Task: estimate the SevenNet-0 (machine-learned potential) result for AlGaIn2S6 (R3, no. 146) (remark: without LO-TO splitting).
Answer: highest phonon wavenumber at q = 0 (without LO–TO splitting) 336 cm^-1

Q: What does DFT (PBEsol) give for hafnium silicate (HfSiO4) (F-43m, no. 216)?
A: The incompressibility is 112 GPa.

Q: What does optB88-vdW give for trigonal Bi2MnSe4?
A: The E_f is -0.4 eV/atom.

Task: estimate the DFT (PBE) result for Al3YN4 (Cmmm, no. 65).
Answer: conduction-band effective mass 0.36 m0

Task: estimate the rev-vdW-DF2 result for Mo4Te7S (Cm, no. 8) (+1.5% biaxial strain in the (001) plane).
Answer: longest S bond length in the first coordination shell 2.460 Å and strain perpendicular to the (001) plane -0.574 %

Q: What does DFT (PBE) give for ZnMg (P-6m2, no. 187)?
A: The E_f is 0.0 eV/atom.
In experiments on ZnMg (phase not stated), the formation enthalpy is -4 kcal/mol (298 K).

Q: What does PET-MAD-S 1.6 (machine-learned potential) give for Ga2NP (Pmc2_1, no. 26)?
A: The mean atomic volume is 15 Å³/atom.

Q: What does DFT (PBE) give for Sr2H3I (P-3m1, no. 164) (+2% uniaxial strain along [1-100], other dimensions held)?
A: The mean nearest-neighbour distance is 2.678 Å, the minimum first-shell coordination distance d_min of Sr is 2.469 Å and the longest Sr bond length in the first coordination shell is 2.507 Å.

Task: estimate the GFN1-xTB (tight binding) result for Ge4Sn (I-4m2) (remark: without LO-TO splitting).
Answer: highest phonon wavenumber at q = 0 (without LO–TO splitting) 238 cm^-1

Q: What does r2SCAN meta-GGA give for cubic SrRuO3 (Pm-3m)?
A: The total magnetic moment per atom is 0.4 μB per atom.
In the lab, SrRuO3 (orthorhombic perovskite, Pnma) shows a saturation moment per atom of 0.28 μB.

Task: estimate the HSE06 hybrid DFT result for rock-salt silver bromide (Fm-3m, no. 225).
Answer: calculated smallest direct gap 4.009 eV
Experiment gives AgBr (phase not stated) a smallest direct gap of 4.44 eV (4.2 K, exciton peak plus binding energy, optical absorption).

Q: What does PBE+U give for BNbO4 (Cmmm, no. 65)?
A: The calculated smallest direct gap is 1.134 eV.

Q: What does DFT (PBE) give for CrCsP2Te7 (C2, no. 5) (+1% uniaxial strain along [100])?
A: The a is 10.31 Å, the lattice parameter b is 11.13 Å, the c-axis lattice parameter is 7.769 Å, the crystal density is 4.268 g/cm^3, the mean nearest-neighbour distance is 2.668 Å and the minimum first-shell coordination distance d_min of Cr is 2.675 Å.

Q: What does DFT (PBEsol) give for a 2D sheet of molybdenum dioxide (MoO2) (+1% biaxial strain in its plane)?
A: The ionisation energy is 6.5 eV.

Task: estimate the GLLB-SC result for HgF2 (Fm-3m) (at 2.5 GPa).
Answer: hole effective mass (harmonic mean over directions) 2.569 m0

Q: What does DFT (PBEsol) give for MoTiN2 (P-6m2, no. 187)?
A: The crystal density is 6.404 g/cm^3, the mean nearest-neighbour distance is 2.019 Å, the a is 3.496 Å, the c-axis lattice parameter is 4.209 Å and the average of the 5 shortest interatomic distances from the Ti site is 2.053 Å.